Compound; System; Functional; Remark; Result
cleavage of the Si–N bond of the silicon nitride cluster model Si(NH2)2(OH)-NHSiH3 by H2SO4 in aqueous solution; associative mechanism, 3 additional explicit waters, preformed etchant complex at 1 mol/L; r2SCAN-D4/SMD//B3LYP-D4; this method missed its lab check; "free energy of the pre-reaction complex with respect to the isolated reactants at 25 °C -35.5 kJ/mol; Gibbs free energy of the first transition state (Si-O bond formation and H transfer) relative to the separated reactants at 25 °C -25.8 kJ/mol; ΔG(INT1, adduct) at 25 °C relative to separated reactants -78.6 kJ/mol; ΔG(separated reactants → transition state 2) for forming the Si–O bond at 25 °C -50.4 kJ/mol; Gibbs free energy of the second intermediate (adduct) relative to the separated reactants at 25 °C -67.1 kJ/mol; free energy of the third transition state (Si-O bond breaking with hydrogen transfer) with respect to the isolated reactants at 25 °C -60.5 kJ/mol"
aqueous-phase reaction of H3PO4, aided by H3O⁺, with the silicon nitride model compound Si(NH2)3-N(SiH3)2 to break the Si–N bond; associative mechanism, 3 additional explicit waters, preformed etchant complex at 1 mol/L; LC-ωPBE-D3(BJ)/SMD//B3LYP-D4; this method missed its lab check; "free energy of the pre-reaction complex with respect to the isolated reactants at 25 °C -42.2 kJ/mol; relative Gibbs energy of TS1 (Si-O formation, 25 °C, separated reactants taken as zero) -26.5 kJ/mol; ΔG(INT1, adduct) at 25 °C relative to separated reactants -109.3 kJ/mol; Gibbs free energy of the second intermediate (adduct) relative to the separated reactants at 25 °C -91.4 kJ/mol; free energy of the Si–O bond-forming transition state TS3 relative to the isolated reactants at 25 °C -84.6 kJ/mol; free energy of adduct intermediate IM3 with respect to the isolated reactants at 25 °C -128.7 kJ/mol"
aqueous cleavage of the Si-Si bond of SiH(OSiH3)2-SiH3 (a cluster model of silicon's native oxide) by F⁻; 1 M etchant, 3 more waters treated explicitly, associative channel; ωB97M-V/C-PCM//B3LYP-D4; this method missed its lab check; "free energy of the pre-reaction complex with respect to the isolated reactants at 25 °C 29.5 kJ/mol; relative Gibbs energy of TS1 (Si-F formation, 25 °C, separated reactants taken as zero) 39.5 kJ/mol; ΔG(INT1, adduct) at 25 °C relative to separated reactants 18.1 kJ/mol; free energy of intermediate 2, with the bond cleaved and a new group on the centre, relative to the isolated reactants at 25 °C 33.8 kJ/mol; free energy of the Si–O bond-forming transition state TS3 relative to the isolated reactants at 25 °C 41.8 kJ/mol; G_rel of intermediate 3 (bond cleaved, new substituent on the central atom, 25 °C, zero at isolated reactants) 40.0 kJ/mol"
NH2O⁻ attack on cluster-modeled low-k organosilicate (Si(OSiH3)3-CH3) in water with Si-C bond rupture; 1 M etchant, 3 more waters treated explicitly, associative channel; ωB97M-V/C-PCM//B3LYP-D4; this method missed its lab check; "free energy of the pre-reaction complex with respect to the isolated reactants at 25 °C 40.4 kJ/mol; relative Gibbs energy of TS1 (Si-O formation, 25 °C, separated reactants taken as zero) 51.9 kJ/mol; ΔG(INT1, adduct) at 25 °C relative to separated reactants 16.8 kJ/mol; ΔG(separated reactants → transition state 2) for forming the Si–O bond at 25 °C 72.7 kJ/mol; Gibbs free energy of the second intermediate (adduct) relative to the separated reactants at 25 °C 55.2 kJ/mol; Gibbs energy of the third transition state relative to the separated reactants (Si-C breaks and H transfer, 25 °C) 122.1 kJ/mol"
aqueous cleavage of the Ga-N bond of [Ga(OH)3-NH2]⁻ (a cluster model of GaN in an alkali) by HF with H3O⁺; 1 M pre-complexed etchant, +3 explicit H2O, new metal-ligand bond forms first; ωB97M-V/C-PCM//B3LYP-D4; "this method missed its lab check; includes the metal's uptake of water; the metal may hold too few waters"; "free energy of the pre-reaction complex with respect to the isolated reactants at 25 °C -140.9 kJ/mol; relative Gibbs energy of TS1 (Ga-F formation, 25 °C, separated reactants taken as zero) -124.4 kJ/mol; ΔG of the intermediate vs. separated reactants (bond intact, new ligand other than H2O on the metal, 25 °C) -163.7 kJ/mol; Gibbs energy at 25 °C of the second transition state, where the gallium–nitrogen bond breaks, referenced to infinitely separated reactants -131.8 kJ/mol; ΔG of the product complex vs. separated reactants (25 °C) -172.2 kJ/mol"
aqueous cleavage of the Si-Ge bond of Si(OSiH3)3-GeH3 (a cluster model of SiGe under its native oxide) by HF; 1 M etchant, 3 more waters treated explicitly, associative channel; ωB97M-V/C-PCM//B3LYP-D4; this method missed its lab check; "free energy of the pre-reaction complex with respect to the isolated reactants at 25 °C 45.4 kJ/mol; Gibbs free energy of the first transition state (Si-F bond formation and H transfer) relative to the separated reactants at 25 °C 71.1 kJ/mol; ΔG(INT1, adduct) at 25 °C relative to separated reactants 61.2 kJ/mol; Gibbs energy at 25 °C of the second transition state, where the silicon–germanium bond breaks, referenced to infinitely separated reactants 92.6 kJ/mol; ΔG of the product complex vs. separated reactants (25 °C) -80.5 kJ/mol"
Ga–O bond scission in GaF2(H2O)-OGa(OH)2(H2O), a molecular model of Ga2O3, via acidic hydrolysis with H3O⁺ in water; 3 additional explicit water molecules, 1 M etchant, hydrolysis; ωB97M-V/SMD//B3LYP-D4; "this method missed its lab check; includes the metal's uptake of water; the metal may hold too few waters; forms with a further bridge, which can be much lower, were left out"; "free energy of the pre-reaction complex with respect to the isolated reactants at 25 °C -29.0 kJ/mol; Gibbs energy of the activated complex for gallium–oxygen bond rupture minus that of the isolated reactants at 25 °C 12.8 kJ/mol; ΔG of the product complex vs. separated reactants (25 °C) -1.4 kJ/mol"
aqueous cleavage of the Si-O bond of Si(OH)2(O⁻)-OSiH3 (a cluster model of SiO2 in an alkali) by HF2⁻; 1 M etchant, 3 more waters treated explicitly, associative channel; PBE0-D3(BJ)/SMD//B3LYP-D4; "this method missed its lab check; continuum solvation is poor at so high a charge"; "free energy of the pre-reaction complex with respect to the isolated reactants at 25 °C -36.9 kJ/mol; relative Gibbs energy of TS1 (Si-F formation, 25 °C, separated reactants taken as zero) 11.1 kJ/mol; ΔG_IM relative to the sum of the isolated reactants (adduct intermediate, T = 25 °C) -4.4 kJ/mol; Gibbs energy at 25 °C of the second transition state, where the silicon–oxygen bond breaks, referenced to infinitely separated reactants 27.0 kJ/mol; ΔG of the product complex vs. separated reactants (25 °C) -23.5 kJ/mol"
reaction of the F⁻ anion with Si(OH)3–SnH3 (model compound for SiGeSn) that cleaves the Si–Sn linkage in water; 1 M etchant, 3 more waters treated explicitly, associative channel; LC-ωPBE-D3(BJ)/SMD//B3LYP-D4; this method missed its lab check; "free energy of the pre-reaction complex with respect to the isolated reactants at 25 °C 21.5 kJ/mol; relative Gibbs energy of TS1 (Si-F formation, 25 °C, separated reactants taken as zero) 43.0 kJ/mol; ΔG(INT1, adduct) at 25 °C relative to separated reactants 30.9 kJ/mol; free energy of intermediate 2, with the bond cleaved and a new group on the centre, relative to the isolated reactants at 25 °C -3.4 kJ/mol; relative Gibbs energy of the third transition state (hydrogen transfer, 25 °C, separated reactants = 0) 20.3 kJ/mol; ΔG of the product complex vs. separated reactants (25 °C) -52.3 kJ/mol"
the aqueous cleavage of the Ge-Ge bond of GeH3-GeH3 (a cluster model of germanium) by F⁻; 3 further explicit waters, etchant at 1 mol/L, direct path with no adduct; ωB97M-V/SMD//B3LYP-D4; this method missed its lab check; "free energy of the pre-reaction complex with respect to the isolated reactants at 25 °C 31.7 kJ/mol; Gibbs energy of the first intermediate relative to the separated reactants (with the bond broken and a new group on the center, 25 °C) 132.4 kJ/mol; free energy of intermediate 2, with the bond cleaved and a new group on the centre, relative to the isolated reactants at 25 °C 131.3 kJ/mol; relative Gibbs energy of the third transition state (hydrogen transfer, 25 °C, separated reactants = 0) 151.6 kJ/mol; ΔG of the product complex vs. separated reactants (25 °C) 55.6 kJ/mol"
Si–Ge bond cleavage in Si(GeH3)3-GeH3 (a cluster model of SiGe) by HF in aqueous solution; 1 M etchant, 3 more waters treated explicitly, associative channel; LC-ωPBE-D3(BJ)/SMD//B3LYP-D4; this method missed its lab check; "free energy of the pre-reaction complex with respect to the isolated reactants at 25 °C 26.2 kJ/mol; ΔG‡(TS1) relative to separated reactants (Si–F formation + 2 H transfers, 25 °C) 114.5 kJ/mol; ΔG(INT1, adduct) at 25 °C relative to separated reactants 98.7 kJ/mol; free energy of intermediate 2, with the bond cleaved and a new group on the centre, relative to the isolated reactants at 25 °C 126.8 kJ/mol; ΔG(separated reactants → TS3) at 25 °C with 2 H transfers in TS3 130.5 kJ/mol; ΔG of the product complex vs. separated reactants (25 °C) -6.3 kJ/mol"
aqueous-phase reaction of HF, aided by H3O⁺, with the silicon nitride model compound Si(NH2)2F-NHSiH3 to break the Si–N bond; associative mechanism, 3 additional explicit waters, preformed etchant complex at 1 mol/L; ωB97M-V/C-PCM//B3LYP-D4; this method missed its lab check; "free energy of the pre-reaction complex with respect to the isolated reactants at 25 °C -13.8 kJ/mol; ΔG‡(TS1) relative to separated reactants (Si–F formation + 3 H transfers, 25 °C) -11.6 kJ/mol; ΔG(INT1, adduct) at 25 °C relative to separated reactants -106.2 kJ/mol; ΔG(separated reactants → transition state 2) for forming the Si–O bond at 25 °C -90.3 kJ/mol; Gibbs free energy of the second intermediate (adduct) relative to the separated reactants at 25 °C -123.9 kJ/mol; free energy of adduct intermediate IM3 with respect to the isolated reactants at 25 °C -95.0 kJ/mol"
cleavage by aqueous HCl of the Hf–N bond in a Hf(OH)3-NH2 cluster modeling the oxidized surface of hafnium nitride; 1 M pre-complexed etchant, +3 explicit H2O, new metal-ligand bond forms first; ωB97M-V/C-PCM//B3LYP-D4; "this method missed its lab check; includes the metal's uptake of water; the metal may hold too few waters"; "free energy of the pre-reaction complex with respect to the isolated reactants at 25 °C -209.7 kJ/mol; relative Gibbs energy of TS1 (Hf-Cl formation, 25 °C, separated reactants taken as zero) -174.4 kJ/mol; ΔG of the intermediate vs. separated reactants (bond intact, new ligand other than H2O on the metal, 25 °C) -213.9 kJ/mol; Gibbs free energy ΔG at 25 °C of the second transition state, in which the Hf–N bond breaks and H is transferred, referenced to infinitely separated reactants -147.7 kJ/mol; ΔG of the product complex vs. separated reactants (25 °C) -212.2 kJ/mol"
aqueous SiH3-H + F⁻ reaction (Si–H scission); 1 M etchant, 3 more waters treated explicitly, associative channel; LC-ωPBE-D3(BJ)/SMD//B3LYP-D4; this method missed its lab check; "free energy of the pre-reaction complex with respect to the isolated reactants at 25 °C 27.8 kJ/mol; relative Gibbs energy of TS1 (Si-F formation, 25 °C, separated reactants taken as zero) 67.1 kJ/mol; ΔG_IM relative to the sum of the isolated reactants (adduct intermediate, T = 25 °C) 60.7 kJ/mol; G_rel of the second TS (Si–H bond rupture with H transfer, 25 °C, zero at the isolated reactants) 112.1 kJ/mol; ΔG of the product complex vs. separated reactants (25 °C) -13.2 kJ/mol"
water-induced Si–Sn bond scission in aqueous SiF3-SnH3 (a molecular model of SiGeSn); 3 additional explicit water molecules, pure water, associative mechanism; DLPNO-CCSD(T)/CBS//B3LYP-D4 plus ωB97M-V/SMD solvation; this method missed its lab check; "free energy of the pre-reaction complex with respect to the isolated reactants at 25 °C 26.9 kJ/mol; relative Gibbs energy of TS1 (Si-O formation, 25 °C, separated reactants taken as zero) 36.3 kJ/mol; ΔG(INT1, adduct) at 25 °C relative to separated reactants 26.4 kJ/mol; Gibbs free energy of the second intermediate (adduct) relative to the separated reactants at 25 °C 29.8 kJ/mol; ΔG‡ for Si-Sn bond cleavage via TS3 measured from the separated reactants at 25 °C 65.4 kJ/mol; G_rel of intermediate 3 (bond cleaved, new substituent on the central atom, 25 °C, zero at isolated reactants) 37.6 kJ/mol"
water-induced Ge–Ge bond scission in the Ge(GeH3)F2-GeH3 cluster model of germanium in aqueous solution; +3 explicit H2O, pure H2O, direct, no adduct; r2SCAN-D4/SMD//B3LYP-D4; this method missed its lab check; "free energy of the pre-reaction complex with respect to the isolated reactants at 25 °C 20.6 kJ/mol; Gibbs free energy of TS1 (Ge–O formation, Ge–Ge cleavage and H transfer) relative to the separated reactants at 25 °C 133.4 kJ/mol; free energy at 25 °C of the bond-cleaved intermediate with a new group on the centre, relative to the isolated reactants 121.2 kJ/mol; ΔG of the product complex vs. separated reactants (25 °C) 6.3 kJ/mol"
water-induced Ge–Si bond scission in aqueous Ge(OH)3-SiH3 (a molecular model of SiGe); 3 additional explicit water molecules, pure water, associative mechanism; r2SCAN-D4/SMD//B3LYP-D4; this method missed its lab check; "free energy of the pre-reaction complex with respect to the isolated reactants at 25 °C 7.9 kJ/mol; ΔG(INT1, adduct) at 25 °C relative to separated reactants 68.1 kJ/mol; Gibbs energy at 25 °C of the second transition state, where the germanium–silicon bond breaks, referenced to infinitely separated reactants 159.8 kJ/mol; free energy of intermediate 2, with the bond cleaved and a new group on the centre, relative to the isolated reactants at 25 °C 152.9 kJ/mol; ΔG of the product complex vs. separated reactants (25 °C) -4.9 kJ/mol"
aqueous cleavage of the Si-O bond of Si-OH at a corner of the cube Si8O12, whose other corners bear H (a cluster model of SiO2) by HF; 1 M etchant, 3 more waters treated explicitly, associative channel; ωB97M-V/C-PCM//B3LYP-D4; this method missed its lab check; "free energy of the pre-reaction complex with respect to the isolated reactants at 25 °C 26.7 kJ/mol; ΔG_IM relative to the sum of the isolated reactants (adduct intermediate, T = 25 °C) 12.4 kJ/mol; Gibbs energy at 25 °C of the second transition state, where the silicon–oxygen bond breaks, referenced to infinitely separated reactants 47.8 kJ/mol; ΔG of the product complex vs. separated reactants (25 °C) 20.4 kJ/mol"
aq. H2O2 oxidation of SiH(GeH3)(OH)-GeH3 (Si-Ge bond, SiGe cluster model); extra explicit H2O: 3, etchant: 1 mol/L, reaction type: multistep oxidation; ωB97M-V/SMD//B3LYP-D4; this method missed its lab check; "free energy of the pre-reaction complex with respect to the isolated reactants at 25 °C 24.7 kJ/mol; ΔG(INT1, adduct) at 25 °C relative to separated reactants 77.5 kJ/mol; Gibbs free energy of the second intermediate (adduct) relative to the separated reactants at 25 °C 35.6 kJ/mol; Gibbs energy of the third transition state relative to the separated reactants (Ge-O forms, Si-Ge breaks, O-O breaks and H transfer, 25 °C) 91.5 kJ/mol; ΔG of the product complex vs. separated reactants (25 °C) -437.1 kJ/mol"
SiO2 etching by aqueous OH⁻ plus N(CH3)4⁺ (cluster Si(OSiH3)2(OH)-OSiH3, Si-O bond broken); associative mechanism, 3 additional explicit waters, preformed etchant complex at 1 mol/L; PBE0-D3(BJ)/SMD//B3LYP-D4; this method missed its lab check; "free energy of the pre-reaction complex with respect to the isolated reactants at 25 °C -26.0 kJ/mol; Gibbs free energy of the first transition state (Si-O bond formation and H transfer) relative to the separated reactants at 25 °C 43.0 kJ/mol; ΔG_IM relative to the sum of the isolated reactants (adduct intermediate, T = 25 °C) -1.0 kJ/mol; Gibbs energy at 25 °C of the second transition state, where the silicon–oxygen bond breaks, referenced to infinitely separated reactants 20.7 kJ/mol; ΔG of the product complex vs. separated reactants (25 °C) -21.4 kJ/mol"
aqueous oxidation of the Si-Si bond of Si(SiH3)F2-SiH3 (a cluster model of silicon) by H2O2 with F⁻; 3 extra explicit H2O, preassociated etchant at 1 mol/L, multistep oxidation; LC-ωPBE-D3(BJ)/SMD//B3LYP-D4; this method missed its lab check; "free energy of the pre-reaction complex with respect to the isolated reactants at 25 °C 20.0 kJ/mol; ΔG‡(TS1) relative to separated reactants (Si–O formation + 2 H transfers, 25 °C) 17.6 kJ/mol; ΔG_IM relative to the sum of the isolated reactants (adduct intermediate, T = 25 °C) 9.2 kJ/mol; TS2 free energy at 25 °C referenced to infinitely separated reactants (Si-O bond making, Si-Si and O-O bond breaking, 3 H transfers) 56.8 kJ/mol; ΔG of the product complex vs. separated reactants (25 °C) -546.9 kJ/mol"
H2SO4-assisted hydrolysis of the Si–O bond in the SiO2 cluster model Si(OH)F2-OSiH3 in aqueous solution; associative mechanism, 3 additional explicit waters, preformed etchant complex at 1 mol/L; LC-ωPBE-D3(BJ)/SMD//B3LYP-D4; this method missed its lab check; "free energy of the pre-reaction complex with respect to the isolated reactants at 25 °C 14.5 kJ/mol; relative Gibbs energy of TS1 (Si-O formation, 25 °C, separated reactants taken as zero) 56.5 kJ/mol; ΔG(INT1, adduct) at 25 °C relative to separated reactants 30.8 kJ/mol; Gibbs free energy of TS2 (2 H transfers) relative to the separated reactants at 25 °C 46.5 kJ/mol; Gibbs free energy of the second intermediate (adduct) relative to the separated reactants at 25 °C 42.3 kJ/mol; ΔG‡ for Si-O bond cleavage via TS3 measured from the separated reactants at 25 °C 47.3 kJ/mol"
Si–N bond-breaking reaction between OH⁻ and a cluster mimicking silicon nitride (Si(NH2)2F-NHSiH3) under aqueous conditions; 1 M etchant, 2 more waters treated explicitly, associative channel; DLPNO-CCSD(T)/CBS//B3LYP-D4 plus ωB97M-V/SMD solvation; this method missed its lab check; "free energy of the pre-reaction complex with respect to the isolated reactants at 25 °C 28.6 kJ/mol; Gibbs free energy of the first transition state (Si-O bond formation and H transfer) relative to the separated reactants at 25 °C 53.4 kJ/mol; ΔG(INT1, adduct) at 25 °C relative to separated reactants -13.4 kJ/mol; Gibbs free energy change from the isolated reactants to the second transition state (hydrogen transfer) at 25 °C 25.7 kJ/mol; Gibbs free energy of the second intermediate (adduct) relative to the separated reactants at 25 °C 22.4 kJ/mol; free energy of the third transition state (Si-N bond breaking with hydrogen transfer) with respect to the isolated reactants at 25 °C 27.6 kJ/mol"
the aqueous oxidation of the Si-Ge bond of Si(GeH3)3-GeH3 (a cluster model of SiGe) by peracetic acid; 3 further explicit waters, etchant at 1 mol/L, one-step oxidation; ωB97M-V/C-PCM//B3LYP-D4; this method missed its lab check; "free energy of the pre-reaction complex with respect to the isolated reactants at 25 °C 40.8 kJ/mol; Gibbs energy of the transition state relative to the separated reactants (Si-O forms, Ge-O forms, Si-Ge breaks, O-O breaks and H transfer, 25 °C) 138.7 kJ/mol; ΔG of the product complex vs. separated reactants (25 °C) -363.8 kJ/mol"
HF-assisted hydrolysis of the B–F bond of [B(OH)3-F]⁻ in aqueous solution; 3 extra explicit H2O, [etchant] = 1 M, dissociative mechanism; DLPNO-CCSD(T)/CBS//B3LYP-D4 plus ωB97M-V/SMD solvation; this method missed its lab check; "free energy of the pre-reaction complex with respect to the isolated reactants at 25 °C 9.6 kJ/mol; Gibbs energy of the first transition state relative to the separated reactants (B-F breaks and H transfer, 25 °C) 43.2 kJ/mol; Gibbs energy of the first intermediate relative to the separated reactants (with the bond broken and nothing in its place, 25 °C) 0.4 kJ/mol; Gibbs free energy of TS2 (2 H transfers) relative to the separated reactants at 25 °C 41.3 kJ/mol; Gibbs free energy of the second intermediate (bond cleaved, nothing in its place) relative to the separated reactants at 25 °C -0.9 kJ/mol; free energy of the B–O bond-forming transition state TS3 relative to the isolated reactants at 25 °C 36.3 kJ/mol"
aqueous Si-N scission with the HF/H3O⁺ pair as the etchant (Si(OH)3-NHBH2 cluster for SiBN); associative mechanism, 3 additional explicit waters, preformed etchant complex at 1 mol/L; LC-ωPBE-D3(BJ)/SMD//B3LYP-D4; this method missed its lab check; "free energy of the pre-reaction complex with respect to the isolated reactants at 25 °C 28.5 kJ/mol; ΔG‡(TS1) relative to separated reactants (Si–F formation + 3 H transfers, 25 °C) 66.5 kJ/mol; ΔG(INT1, adduct) at 25 °C relative to separated reactants 22.7 kJ/mol; Gibbs free energy of TS2 (2 H transfers) relative to the separated reactants at 25 °C 61.5 kJ/mol; Gibbs free energy of the second intermediate (adduct) relative to the separated reactants at 25 °C 54.8 kJ/mol; free energy of adduct intermediate IM3 with respect to the isolated reactants at 25 °C 20.1 kJ/mol"
cleavage of the Si-N bond in Si(NH2)3-NHSiH3 (a Si3N4 model cluster) by aqueous F⁻; 1 M etchant, 3 more waters treated explicitly, associative channel; LC-ωPBE-D3(BJ)/SMD//B3LYP-D4; this method missed its lab check; "free energy of the pre-reaction complex with respect to the isolated reactants at 25 °C 27.4 kJ/mol; relative Gibbs energy of TS1 (Si-F formation, 25 °C, separated reactants taken as zero) 72.5 kJ/mol; ΔG(INT1, adduct) at 25 °C relative to separated reactants 56.8 kJ/mol; Gibbs free energy change from the isolated reactants to the second transition state (hydrogen transfer) at 25 °C 79.3 kJ/mol; Gibbs free energy of the second intermediate (adduct) relative to the separated reactants at 25 °C 76.3 kJ/mol; ΔG‡ for Si-N bond cleavage via TS3 measured from the separated reactants at 25 °C 93.7 kJ/mol"
Si–N bond-breaking reaction between OH⁻ and SiF2-NH in the Si3N4 model ring SiF2NH(SiH2NH)2 under aqueous conditions; 1 M etchant, 3 more waters treated explicitly, associative channel; ωB97M-V/SMD//B3LYP-D4; this method missed its lab check; "free energy of the pre-reaction complex with respect to the isolated reactants at 25 °C 27.1 kJ/mol; relative Gibbs energy of TS1 (Si-O formation, 25 °C, separated reactants taken as zero) 53.5 kJ/mol; ΔG(INT1, adduct) at 25 °C relative to separated reactants -29.5 kJ/mol; Gibbs free energy change from the isolated reactants to the second transition state (hydrogen transfer) at 25 °C 13.5 kJ/mol; Gibbs free energy of the second intermediate (adduct) relative to the separated reactants at 25 °C 7.0 kJ/mol; ΔG of the product complex vs. separated reactants (25 °C) -81.1 kJ/mol"
the aqueous cleavage of the Si-N bond of Si(NH2)(OH)2-NHSiH3 (a cluster model of silicon nitride) by HF with H3O⁺; 3 further explicit waters, etchant at 1 mol/L, its parts already together, associative path; LC-ωPBE-D3(BJ)/SMD//B3LYP-D4; this method missed its lab check; "free energy of the pre-reaction complex with respect to the isolated reactants at 25 °C -18.6 kJ/mol; relative Gibbs energy of TS1 (Si-F formation, 25 °C, separated reactants taken as zero) -6.2 kJ/mol; ΔG(INT1, adduct) at 25 °C relative to separated reactants -53.3 kJ/mol; Gibbs free energy change from the isolated reactants to the second transition state (hydrogen transfer) at 25 °C -50.0 kJ/mol; Gibbs free energy of the second intermediate (adduct) relative to the separated reactants at 25 °C -74.5 kJ/mol; ΔG of the product complex vs. separated reactants (25 °C) -111.1 kJ/mol"
Ga-P bond breaking by OH⁻(aq) in GaP modeled as a Ga(OH)2(H2O)-PH2 cluster; no further explicit waters, etchant at 1 mol/L, hydrolysis; PBE0-D3(BJ)/SMD//B3LYP-D4; "this method missed its lab check; includes the metal's uptake of water; the metal may hold too few waters; with so few waters the separated reactants lie too high, so the etchant seems too reactive"; "free energy of the pre-reaction complex with respect to the isolated reactants at 25 °C -97.9 kJ/mol; Gibbs free energy of the transition state (Ga–O formation, Ga–P cleavage and H transfer) relative to the separated reactants at 25 °C -1.3 kJ/mol; ΔG of the product complex vs. separated reactants (25 °C) -97.9 kJ/mol"
Si–H bond breaking by F⁻ attack on Si(GeH3)2F-H in water (cluster model for SiGe); 1 M etchant, 3 more waters treated explicitly, associative channel; r2SCAN-D4/SMD//B3LYP-D4; this method missed its lab check; "free energy of the pre-reaction complex with respect to the isolated reactants at 25 °C 30.3 kJ/mol; ΔG_IM relative to the sum of the isolated reactants (adduct intermediate, T = 25 °C) 3.7 kJ/mol; G_rel of the second TS (Si–H bond rupture with H transfer, 25 °C, zero at the isolated reactants) 76.1 kJ/mol; ΔG of the product complex vs. separated reactants (25 °C) -76.8 kJ/mol"
Si–O bond cleavage in SiF3-OSi(OH)3 (SiO2 cluster model) by HF with acetic acid in aqueous solution; associative mechanism, 3 additional explicit waters, preformed etchant complex at 1 mol/L; ωB97M-V/SMD//B3LYP-D4; this method missed its lab check; "free energy of the pre-reaction complex with respect to the isolated reactants at 25 °C 14.0 kJ/mol; Gibbs free energy of the first transition state (Si-F bond formation and H transfer) relative to the separated reactants at 25 °C 25.1 kJ/mol; ΔG(INT1, adduct) at 25 °C relative to separated reactants -4.5 kJ/mol; ΔG(separated reactants → transition state 2) for forming the Si–O bond at 25 °C 15.0 kJ/mol; Gibbs free energy of the second intermediate (adduct) relative to the separated reactants at 25 °C -4.4 kJ/mol; relative Gibbs energy of the third transition state (hydrogen transfer, 25 °C, separated reactants = 0) 2.3 kJ/mol"